DFT results

We ran DFT-PBEsol on Ga<sub>5</sub>P<sub>2</sub>AsSb<sub>2</sub> in Imm2 (remark: without LO-TO splitting) and found that its ω<sub>max</sub>(Γ) is 340 cm⁻¹.
We ran DFT-HSE06 on Ni<sub>3</sub>InSn<sub>2</sub> in P6/mmm and found that its theoretical bandgap energy is 0.00 eV.